DFT results

Calculations on Rh2In2Sn (space group P-3m1) (+1.5% biaxial strain in the (0001) plane) with optB86b-vdW yield a cell volume per atom of 19.6 Å^3/atom.